DFT results

Within MACE-MPA-0 (machine-learned potential), La2ErAg (space group I4/mmm) is found to have a shear modulus (Hill average) of 21.83 GPa, a Young's modulus (Hill average) of 55.51 GPa, an elastic constant C11 of 70.43 GPa, an elastic constant C12 of 25.79 GPa, an elastic constant C13 of 30.34 GPa and an elastic constant C33 of 52.63 GPa.